Computed values

Compound & Space group & Case & Method & Remark & Work function [eV] & observed \\
\hline
CuAlAsI & R3m, rhombohedral & two-dimensional structure, 2-layer stack & PBE+D3(BJ) & doubtful & 4.35 & - \\
(100) tetragonal ZrAl₃ surface & - & 4.0 Å thin film & PBEsol & - & 3.99 & ZrAl3 (phase not stated): work function = 3.31 eV (1400 K, approximate) \\
PtCuSn2 & Pnnm & (010) surface, 3.5 Å film & PBEsol & - & 4.40 & - \\
Ag & Fm-3m & (110) surface, 5.7 Å film & PBEsol & - & 4.27 & work function = 4.5 eV (single crystal, (110) face) \\
(101) ZnIn₂ surface & I4/mcm, tetragonal & 8.4 Å thin film & PBE & - & 3.98 & - \\
(100) LaIr₂As₂ surface & P4/nmm, tetragonal & 8.7 Å thin film & PBE & - & 3.96 & - \\
(110) HfNbC₂ surface & P4/mmm, tetragonal & 6.9 Å thin film & PBE & - & 3.34 & - \\
Ti3CuAl2 & P2/m & (001) surface, 6.8 Å film & PBE & - & 4.42 & - \\
AgCu & P4/nmm & (110) surface, 7.9 Å film & rev-vdW-DF2 & doubtful: the k-mesh, or the interpolation on it, may be too coarse & 4.67 & - \\
CuZr₂ & - & (001)-oriented slab, approx. thickness 11 Å, Ti instead of the outermost Zr & optB86b-vdW & - & 3.97 & - \\
(110) HfWFe₂ surface & P4/mmm, tetragonal & 6.4 Å thin film & PBEsol & - & 4.42 & - \\
(11-20) NiTeSe surface & P3m1, trigonal & 7.4 Å thin film & LDA & - & 4.95 & - \\
(001) FeRu surface & Fd-3m, cubic & 3.7 Å thin film & r2SCAN+rVV10 & not the ground state & 4.69 & - \\
(11-20) RuIr surface & P-6m2, hexagonal & 9.5 Å thin film & PW91 & - & 4.54 & - \\
(010) TiNb₂N₃ surface & Cmcm, orthorhombic & 22.9 Å thin film & r²SCAN & - & 3.72 & - \\
(110) ordered Mg₀.₅Cd₀.₅ surface & Pmma, orthorhombic & 6.9 Å thin film & LDA & - & 3.97 & - \\
CuGaI4 & C2/m & sheet, 3 layers & PBE+D3(BJ) & - & 4.99 & - \\
B20 NiSi & P213 & (001) surface, 6.8 Å film & PBE & - & 4.61 & NiSi (Pnma): work function = 4.84 eV \\
NaGa₄ & - & (100)-oriented slab, approx. thickness 8 Å, In instead of the outermost Ga & optB88-vdW & - & 4.03 & - \\
MoP4 & C2/c & (001) surface, 5.4 Å film & PBE & - & 4.97 & - \\
(100) W₅Mo₂ surface & Fmmm, orthorhombic & 4.8 Å thin film & r²SCAN & - & 4.16 & - \\
(010) ordered Zr₀.₅Ti₀.₅Si surface & Pmc2₁, orthorhombic & 10.4 Å thin film & PBE & - & 3.75 & - \\
(10-10) BiPd surface & P6₃/mmc, hexagonal & 3.7 Å thin film & PBEsol & - & 4.72 & - \\
rock-salt AlAs & Fm-3m & (001) surface, 15.9 Å film & PBE & - & 4.68 & - \\